First-principles data

trigonal PbB2O3F2 (P31m, no. 157), isolated sheet, 1 layer by rev-vdW-DF2 -> calculated E_g^dir 3.753 eV
rhombohedral Ba2AuO2I (R-3m, no. 166), (11-20)-oriented surface, 6.5 Å film by sX-LDA -> calculated E_g^dir 2.954 eV
rhombohedral HgZn4Se2Te3 (R3m, no. 160), (11-20)-oriented surface, 4.2 Å film by AM05 -> calculated E_g^dir 2.466 eV
monoclinic ordered Mg0.5Hg0.5Se (Cm, no. 8), (010)-oriented surface, 10.7 Å film by DFT-HSE06 -> calculated E_g^dir 2.171 eV
monoclinic In4AlP4Sb (Cm, no. 8), (11-20)-oriented surface, 6.3 Å film by DFT-HSE06 -> calculated E_g^dir 1.030 eV
BaSiF6 (Fm-3m), (001) surface, 12.8 Å film by DFT-PBEsol -> calculated E_g^dir 6.571 eV
monoclinic Al2Ge2O7 (P2_1/c, no. 14), (010)-oriented surface, 14.4 Å film by HSEsol -> calculated E_g^dir 4.917 eV
monoclinic Zn5SSe2Te2 (Cm, no. 8), (010)-oriented surface, 8.2 Å film by DFT-r2SCAN -> calculated E_g^dir 2.402 eV
rhombohedral InBiTe2 (R3m, no. 160), (11-20)-oriented surface, 11.0 Å film by DFT-r2SCAN -> calculated E_g^dir 0.778 eV
hexagonal ordered Sn0.5Ge0.5 (P6_3/mmc, no. 194), (0001)-oriented surface, 7.1 Å film, hydrogen-capped by DFT-HSE06 -> calculated E_g^dir 0.671 eV
tetragonal ZnTe (P4_2/mnm, no. 136), (100)-oriented surface, 7.4 Å film by DFT-HSE06 -> calculated E_g^dir 1.726 eV; vs experiment: bulk ZnTe (F-43m): band gap = 2.26 eV (bulk)
rhombohedral InAl4P4As (R3m, no. 160), (11-20)-oriented surface, 7.9 Å film by HISS -> calculated E_g^dir 2.542 eV